When ZnCd2S2Se [P3m1] (under 4.5 GPa pressure) is calculated with GW (G0W0@LDA), the theoretical band-gap energy is 1.2 eV.

We ran r²SCAN+rVV10 on C6Br6 [P21/c] (in the C6Cl6 lattice) and found that its theoretical band-gap energy is 2.6 eV.